| compound | case | functional | remark | thermodynamically stable charge state with E_F at the valence band maximum of amorphous InGaZnO4 [e] | charge state of lowest formation energy at the conduction band minimum of amorphous InGaZnO4 [e] |
|---|---|---|---|---|---|
| N on O's site near the interface of amorphous SiO2 on amorphous InGaZnO4 (model 2) | 6.4 Å into the amorphous InGaZnO4 from interface 1 | r2SCAN | one site in one model; shallow levels aren't counted; includes a wider rearrangement of the stack | 4 | -1 |
| N-decorated O vacancy near the interface of amorphous Al2O3 on amorphous InGaZnO4 | 5.1 Å into the amorphous Al2O3 from interface 1 | HSE06 | one site in one model; shallow levels aren't counted | 1 | -1 |